quartz (SiO2) [#152], -2.4% biaxial strain in the (0001) plane
functional: revPBE
remark: doubtful
hole effective mass (harmonic mean over directions): 3.530 m₀

TaS2, 2D slab, -0.8% biaxial strain in its plane
functional: PW91
average DOS within approximately ±0.2 eV of the Fermi level: 0.730 states/eV per atom

NaLiFe2Bi2 [P4mm]
functional: DFT (PBEsol)
remark: doubtful
spin polarisation near the Fermi level: 25.90 %

MgO [Pm-3n]
functional: GW (G0W0 from PBE)
calculated lowest direct bandgap: 5.326 eV
experimental value: MgO (Fm-3m): band gap 7.7 eV (approximate)

YAlO3 [R-3c]
functional: DFT (PBEsol)
total energy with respect to the Pm-3m structure: -104.7 meV atom⁻¹

PbBiFeTiO6 [#44], +1% biaxial strain in the (001) plane
functional: DFT (r2SCAN)
cell volume per atom: 13.3 Å^3/atom

2H-AgCoO2 [#194]
functional: DFT (PBEsol)
a-axis length: 2.843 Å
c-axis length: 12.24 Å
crystal density: 7.706 g/cc
mean nearest-neighbour distance: 1.949 Å
shortest Co nearest-neighbour distance: 1.894 Å
maximum first-shell bond length around cobalt: 1.894 Å

In2AlP3 [#119]
functional: PBE+SOC
calculated lowest direct bandgap: 1.323 eV

delta-GaSe [P63mc], +1% uniaxial strain along [11-20], other dimensions held
functional: DFT (r2SCAN)
average electron effective mass: 0.14 m₀
experimental value: unstrained GaSe (hexagonal, P63/mmc): electron mass 1.6 m_e (along c)

RbNa2CoO3 [#59]
functional: PBE+U
a-axis length: 6.107 Å
b lattice parameter: 6.451 Å
c-axis length: 6.154 Å

MgSn2O3 [P3m1]
functional: DFT (PBEsol)
crystal density: 5.499 g/cc
mean nearest-neighbour distance: 2.116 Å
a-axis length: 3.285 Å
c-axis length: 10.01 Å
average Sn-site bond length (4 nearest neighbors): 2.315 Å

CaPb2PSb [#156]
functional: DFT (PBEsol)
remark: without LO-TO splitting
highest phonon wavenumber at q = 0 (without LO–TO splitting): 236 cm^-1

ordered Cd0.5Zn0.5S [#156], -1.5% biaxial strain in the (0001) plane
functional: DFT-LDA
cell volume per atom: 20.9 Å^3/atom

Sc3Si6N11 [#100]
functional: PET-OMAD-S (machine-learned potential)
heat of formation: -1.36 eV per atom

ordered Mo0.5W0.5N [#174]
functional: SevenNet-l3i5 (machine-learned potential)
cell volume per atom: 11.0 Å^3/atom

Li4Fe3CoO8 [#166], +0.5% uniaxial strain along [0001]
functional: DFT (PBE)
net magnetization: 0.84 μB per atom

Ga3AlAs3Bi [#6]
functional: GFN1-xTB (tight binding)
remark: without LO-TO splitting
highest phonon wavenumber at q = 0 (without LO–TO splitting): 297 cm^-1

ordered W0.25Mo0.75S1.5Se0.5 [#187], +2.25% uniaxial strain along [11-20], other dimensions held
functional: PBE+D3(BJ)
average electron effective mass: 0.64 m₀

Ta2NbAl9 [#69], +0.8% uniaxial strain along [001]
functional: DFT (PBEsol)
cell volume per atom: 15.9 Å^3/atom

VSe [Cmcm], +0.75% shear strain between [010] and [001]
functional: DFT (PBEsol)
mean nearest-neighbour distance: 2.551 Å
shortest V nearest-neighbour distance: 2.547 Å
maximum first-shell bond length around vanadium: 2.575 Å

ordered Ba0.5Sr0.5NbO3 [#166], on the lattice of BaSrTi2O6
functional: DFT-LDA
average DOS within approximately ±0.2 eV of the Fermi level: 0.212 states/eV per atom

ordered Ta0.4Nb0.6N [#38]
functional: DFT (r2SCAN)
remark: doubtful
average DOS within approximately ±0.2 eV of the Fermi level: 0.044 states/eV per atom

rhombohedral Al4C3 [R-3m], -1.6% biaxial strain in the (0001) plane
functional: DFT (PBE)
average electron effective mass: 0.34 m₀

ordered In0.25Sc0.5Al0.25N [#115], -2.25% uniaxial strain along [100], other dimensions held
functional: GLLB-SC
calculated lowest direct bandgap: 3.152 eV